Calculated properties

HSE06-D3//r²SCAN+rVV10 predicts that SeEt2 adsorbed on hydroxylated α-Al2O3(0001), with 15.3 bridging OH per nm² (coverage 0.73 per nm², intact) (remark: not checked against measurements) has an adsorption energy (negative if bound) of -0.81 eV. RPBE//rev-vdW-DF2 gives MoCl4 on the (110) surface of molybdenum precovered with 14.3 zinc atoms per nm² (slab area 1.12 × 10⁻¹⁴ cm² per cell) (remark: the same calculation in rev-vdW-DF2 missed its lab check on clean surfaces) an adsorption energy (negative if bound) of -0.58 eV. rev-vdW-DF2//r²SCAN+rVV10 predicts that pyridine adsorbed on β-Si3N4(0001) with 6.0 OH and 6.0 NH per nm² (undissociated, 0.67 molecules/nm²) (remark: not checked against measurements; the surface is metastable, as it has a lower form) has an adsorption energy (negative if bound) of -0.76 eV. RPBE//rev-vdW-DF2 predicts that AlCpCl2 adsorbed on Al/Co-terminated CoAl(110) (remark: the same calculation in rev-vdW-DF2 missed its lab check) has an adsorption energy (negative if bound) of -1.30 eV and a formation energy (against Al(s), CH4(g), HCl(g) and H2(g)) of 3.12 eV. vdW-DF2 gives HfBr4 adsorbed on TiN(111), with a full layer of O in the places of the next N, and H on one O in three (coverage 1.08 per nm², intact) (remark: not checked against measurements; an idealized termination) an adsorption energy (negative if bound) of -0.87 eV. rev-vdW-DF2//r²SCAN+rVV10 gives PH3 adsorbed on amorphous HfO2 with 6.7 F per nm² (coverage 0.84 per nm², intact) (remark: not checked against measurements; one small patch, and a learned potential made the glass; the surface is metastable, as it has a lower form; a bond of the surface opens) an adsorption energy (negative if bound) of -0.75 eV. r²SCAN+rVV10 gives AlEt2Cl adsorbed on α-cristobalite SiO2(101) with 4.9 single silanols per nm² (undissociated, 0.61 molecules/nm²) (remark: this method missed its lab check; counts from the monomer, though the vapour can be largely dimers) an adsorption energy (negative if bound) of -1.56 eV. rev-vdW-DF2 predicts that atomic Cl adsorbate/Ti5Si3(0001) (mixed Si/Ti termination) (remark: this method missed its lab check; the program warned about an electronic state) has an adsorption energy (negative if bound) of -5.11 eV and a formation energy (against HCl(g) and H2(g)) of -2.83 eV.